Simulation summary

Within r2SCAN+rVV10, a Cl atom (bonded to Hf, and to Al of the surface) of intact adsorbed HfCl4 on amorphous Al2O3 with a surface OH density of 7.2 nm⁻² (adsorption density 0.90 nm⁻²) (remark: one small patch, and a learned potential made the glass; the surface is metastable, as it has a lower form; a bond of the surface opens) is found to have a Cl-Hf bond distance of 2.59 angstrom, a Cl(adsorbate)-Al(surface) bond distance of 2.37 angstrom and a vertical offset Δz from the highest non-H atom of the pre-adsorption surface of 0.3 angstrom.
Within r2SCAN+rVV10, a Cl atom (in Cl3H2HfO3Sn; bonded to Hf; accepting an H bond from O; one of 3 alike) of the adsorbed product of the step Sn-O-H* + HfCl4 → Sn-O-HfCl3* + HCl (earlier: SnCl4 binds at O-H and loses Cl as HCl, then H2O replaces the grafted group's Cl with OH, releasing HCl (three times)) on α-cristobalite SiO2(101) with 4.9 single silanols per nm² (coverage 0.61 per nm²) (remark: the product may have lower forms) is found to have a Cl-Hf bond distance of 2.39 angstrom, a H···A distance as acceptor A in O–H···A of 2.40 angstrom and a vertical offset Δz from the highest non-H atom of the pre-adsorption surface of 2.1 angstrom.
A Cl atom (in Cl3Hf; bonded to Hf, and to Ru of the surface; one of 2 alike) of the adsorbed product of the step HfCl4 → HfCl3* + Cl* on Ru(0001) (clean surface) (adsorption density 0.99 nm⁻²) was studied in r2SCAN+rVV10 (remark: the product may have lower forms), where its Cl-Hf bond distance equals 2.41 angstrom, its Cl(adsorbate)-Ru(surface) bond distance equals 2.53 angstrom and its vertical offset Δz from the highest non-H atom of the pre-adsorption surface equals 2.6 angstrom.
Within r2SCAN+rVV10, a Cl atom (in Cl3Hf; bonded to Hf) of the adsorbed product of the step HfCl4 → HfCl3* + Cl* on pristine β-Ga2O3(010) (adsorption density 0.73 nm⁻²) (remark: the surface is metastable, as it has a lower form; the product may have lower forms) is found to have a Cl-Hf bond distance of 2.31 angstrom and a vertical offset Δz from the highest non-H atom of the pre-adsorption surface of 3.5 angstrom.